{"formula": "ZnMg2O3", "sg": "P2_1/m", "xc": "SevenNet-l3i5 (machine-learned potential)", "atomic volume [Å³/atom]": 9.8}
{"formula": "MoTa", "sg": "Fd-3m", "xc": "r²SCAN", "C44 [GPa]": 42.80, "Poisson's ratio (Voigt–Reuss–Hill average)": 0.385, "polycrystalline longitudinal elastic wave velocity vl [km/s]": 4.799, "polycrystalline transverse sound velocity [km/s]": 2.076, "Debye temperature (elastic) [K]": 273.0}
{"formula": "L10 IrV", "sg": "P4/mmm", "case": "(100) plane strained biaxially by +0.5%", "xc": "MACE-MPA-0 (machine-learned potential)", "strain-induced change in total energy [meV/atom]": 1.140, "half-trace of the in-plane stress tensor (compression negative) [GPa]": 2.609}
{"formula": "AlZn3", "sg": "Cmmm", "xc": "vdW-DF-cx", "atomic volume [Å³/atom]": 15.0}